Simulation summary

r²SCAN predicts that an In atom (bonded to 5 O and 1 H; to 6 O without the defect; 2.35 Å from the defect) at an O vacancy holding one H (charge -1; as H on metal; the missing O was bonded to 3 In and 1 Ga; nearest metals Ga at 1.5 Å, Zn at 1.9 Å, Ga at 2.2 Å, Zn at 3.2 Å and Ga at 3.3 Å) in amorphous InGaZnO4 (remark: such values missed their lab check, which had only other elements; a learned potential made the glass; metals trap two of the electrons, and in HSE06 such forms are almost never as stable as charge +1) has a C_Q (e²qQ/h) of ¹¹⁵In of -183 MHz and an asymmetry parameter of the nuclear quadrupole interaction of 0.70.